First-principles data

noncentrosymmetric orthorhombic Pca2₁ polymorph of HfO₂, (011) film, 0% biaxial strain, single domain, axis 1 = long axis, axis 3 ∥ P (fluorite reference) by r²SCAN (remark: not checked against measurements) => elastic constant C44 98 GPa, elastic constant C55 94 GPa, elastic constant C66 138 GPa
the gas-phase dissociative ionization e⁻ + ZrHCl2 → ZrCl2⁺ + H + 2 e⁻ by PBE0-D3(BJ)//ωB97X-D3(BJ) (remark: not checked against measurements) => thermochemical reaction threshold ΔE(0 K) 10.18 eV
AlN(0001) with NH₂ and NH₃ coadsorbed in a 3:1 ratio and occupying all top-layer Al sites, band of the N-H stretch of hydrogen-bonded NH3 bonded to Al (the higher in wavenumber of 2 such; 3 modes per cell), cell area 1.0 nm² by GGA-PBEsol (remark: not checked against measurements; the slab has an unscreened polarization field) => per-cell infrared absorption intensity for light polarized normal to the surface 0.5 km/mol
gas-phase reaction WO → W + O by ωB97M-V//PBE0-D3(BJ) (remark: not checked against measurements; spin-orbit coupling is treated only roughly; a ground state's spin is unsure) => bond-breaking enthalpy at 298 K 690.9 kJ mol⁻¹, reaction free energy at 298 K and 1 bar 656 kJ mol⁻¹, reaction free energy at 500 K and 1 bar 632 kJ mol⁻¹, reaction free energy at 700 K and 1 bar 608 kJ mol⁻¹
Zn/Ti co-doped zinc-blende GaN (16.7% Zn and 16.7% Ti, as fractions of cation sites), fully relaxed Ga₃₂Zn₈Ti₈N₄₈ supercell, one special quasi-random structure by r²SCAN+rVV10 => ECN of N 3.9, average first-shell bond length of N 1.952 Å
electron-impact ion-pair formation from gas-phase CrF₅ giving CrF₄⁺ and F⁻ by r²SCAN-D4//ωB97X-D3(BJ) (remark: not checked against measurements) => thermochemical reaction threshold ΔE(0 K) 10.11 eV
third transition state in the aqueous cleavage of the In-O bond of [In(OH)3-OSi(OH)3]⁻ (a cluster model of a silicate of In) by HF2⁻, 3 further explicit waters, etchant at 1 mol/L, a path on which the metal first binds the new group; at this point: 2 H transfers by ωB97M-V/SMD//B3LYP-D4 (remark: continuum solvation is poor at so high a charge) => In-O Wiberg bond order (bond to the leaving group) 0.23, charge of the central In in Knizia's intrinsic atomic orbital scheme 1.56 e, IAO atomic charge on the departing O atom -0.92 e
SiMe4 adsorbed on fluorinated α-Al2O3(0001), with 15.3 bridging F per nm², coverage 0.73 per nm², intact by rev-vdW-DF2//r²SCAN+rVV10 (remark: not checked against measurements) => adsorption energy (negative if bound) -0.25 eV
clean Mo(110), reaction C2H5S* → C2H4 + SH* at a full inhibitor layer of ethanethiol (bound by EtSH → C2H5S* + ½ H2; 5.9 per nm²), 1.54 nm² supercell by transition-state theory on r²SCAN+rVV10 (remark: this method missed its lab check on layers' densities and losses; with estimated vibrations) => forward Arrhenius activation energy at 250 °C 1.30 eV, log10 of the forward-reaction A-factor (in 1/s) at 250 °C 13.3, lg(k_forward/s⁻¹) at 250 °C 0.8, log10 of the back-reaction rate constant in s⁻¹ at 250 °C 11.7
a-In–Ga–Zn–O with cation ratio In:Ga:Zn = 2:1:1, O atom (neighbours Zn at 1.92 Å (which has 4 O), In at 2.12 Å (5 O), In at 2.14 Å (6 O), In at 2.56 Å (6 O)), defect-free, melt-quenched sample 2 by r²SCAN (remark: not checked against measurements; a learned potential made the glass) => initial-state O 1s core-level binding energy shift relative to the O average in the defect-free film -0.06 eV
gas-phase oxidative addition MoCp2 + SiH4 → MoH(SiH3)Cp2 by PW6B95-D3(BJ)//ωB97X-D3(BJ) (remark: the same calculation in ωB97M-V missed its lab check on activation energies; spin-contaminated) => enthalpic barrier at 298 K from infinitely separated reactants along the singlet reaction path 24.8 kJ mol⁻¹
the aqueous equilibrium [Co(H2O)6]³⁺ + C3H4N2 ⇌ [Co(C3H4N2)(H2O)5]³⁺ + H2O, ligand, in any protonation state: imidazole by ωB97M-V/SMD//B3LYP-D4 with no outer waters (remark: this method missed its lab check; the method's mean absolute error on like measurements is 8.1 log units; a ligand is largely a radical, so the oxidation state is only formal; a species may have a lower form) => common logarithm of the equilibrium binding constant at 25 °C 13.2, ΔG°_rxn(25 °C) -75.2 kJ mol⁻¹
Mg and Ti co-doped wurtzite Al₀.₆₇Sc₀.₃₃N (2.08% and 2.08% of cation sites, respectively), fully relaxed Al₃₀Sc₁₆TiMgN₄₈ supercell, one special quasi-random structure by HSE06 on r²SCAN+rVV10 geometries (remark: this method missed its lab check) => calculated band gap (counting any defect levels) 4.25 eV
a single Ti adatom on two layers of pseudomorphic Ti on Ta(110) by transition-state theory on PBEsol (remark: not checked against measurements; the added element's arrangement is assumed) => per-path rate constant for hopping in the lowest-barrier direction at 25 °C 8.3e+09 s⁻¹, per-path rate constant for hopping in the lowest-barrier direction at 100 °C 2.2e+10 s⁻¹
Ru(0001), with a quarter layer of O in hcp hollows (2×2), C atom (bonded to 2 H and 2 C; 1.9 Å above the adsorbate-free surface's top heavy atom) of intact adsorbed butanal, coverage 0.99 per nm² by r²SCAN ΔSCF on r²SCAN+rVV10 geometries (remark: not checked against measurements) => core-level C 1s binding-energy shift (relative to C bonded to 2 H and 2 C in gaseous butanal, 1.50 and 1.52 Å from its heavy neighbours, after adding the adsorbate-free surface's work function) -1.70 eV, initial-state part of the C 1s shift (relative to C bonded to 2 H and 2 C in gaseous butanal, 1.50 and 1.52 Å from its heavy neighbours, after adding the adsorbate-free surface's work function) 0.56 eV, final-state (screening) part of the C 1s shift (relative to C bonded to 2 H and 2 C in gaseous butanal, 1.50 and 1.52 Å from its heavy neighbours, after adding the adsorbate-free surface's work function) -2.26 eV
gaseous iPr, name: isopropyl radical by PBE0-D3(BJ)//ωB97X-D3(BJ) (remark: not checked against measurements) => vertical IE 7.73 eV
isolated neutral Li–Ba atom pair, pair energy minus the sum of the isolated-atom energies, lowest state found by scalar-relativistic CCSD(T) (remark: not checked against measurements) => V(r = 1.5 Å) 9.417 eV, V(r = 1.6 Å) 6.957 eV, V(r = 1.8 Å) 4.071 eV, V(r = 2 Å) 2.681 eV, V(r = 2.2 Å) 1.735 eV, V(r = 2.4 Å) 1.138 eV
0°-aligned BN/BN bilayer (bottom layer Ab, top layer Bc), stacking read from the bottom up, capitals denote anions, electrostatically doped in a symmetric double-gate geometry, carrier temperature 300 K, ions clamped by LDA (remark: not checked against measurements; rough if the carriers fill a light pocket) => Fermi level relative to the valence band maximum at a hole density of 3×10¹³ cm⁻² 2 meV, Fermi level relative to the valence band maximum at a hole density of 1×10¹³ cm⁻² 28 meV, Fermi level relative to the valence band maximum at a hole density of 0.3×10¹³ cm⁻² 56 meV
gaseous BF, name: boron monofluoride by r²SCAN-D4//ωB97X-D3(BJ) (remark: this method's mean absolute error is over its lab check's limit) => vertical IE 10.76 eV
gas-phase dissociative electron attachment e⁻ + GaMe2(NSi2H6) → GaMe2⁻ + NSi2H6 by PBE0-D3(BJ)//ωB97X-D3(BJ) (remark: not checked against measurements) => thermochemical reaction threshold ΔE(0 K) 3.27 eV
gaseous MoH5⁻, triplet, anion of: molybdenum pentahydride by ωB97X-D3(BJ) => shortest Mo–H bond length (central atom to ligand) 1.700 Å, longest Mo(center)–H(ligand) distance 1.883 Å, minimum H-Mo-H angle 69 deg, largest angle subtended at Mo by two H atoms 158 deg
gaseous RuH(PF3)4, name: hydridotetrakis(trifluorophosphine)ruthenium by ωB97M-V without VV10//ωB97X-D3(BJ) => μ_tot 0.46 D
reaction Sc(Me-amd)3(g) + 3/2 [AlH(CH3)2]2(g) → Al3Sc(s) + 3 CH3CHNCH3(g) + 3/2 C2H4(g) + 3 HCN(g) + 3 H2(g) + 3 CH4(g), Me-amd: N,N'-dimethylacetamidinate by optB88-vdW//rev-vdW-DF2 (remark: this method missed its lab check, putting depositions too far uphill) => electronic contribution to the reaction energy 9.08 eV, reaction free energy at 200 °C with each gas at 1 bar 1.44 eV, reaction free energy at 300 °C with each gas at 1 bar 0.02 eV, reaction free energy at 400 °C with each gas at 1 bar -1.38 eV
W in No. 229, free-standing 0.67 nm thick (110) film, 3 monolayers, 300 K, transport along [001] by PBEsol + non-self-consistent spin-orbit coupling on rescaled r²SCAN geometries (remark: not checked against measurements) => ballistic conductance divided by width (Gb/W) 11.3 G₀/nm, ballistic conductance normalised to cross-sectional area 1.31 ×10¹⁵ S/m², ratio of ballistic conductance per cross-sectional area to that of the bulk 1.47, bulk-normalized conductivity (CRTA, same τ as bulk) 1.06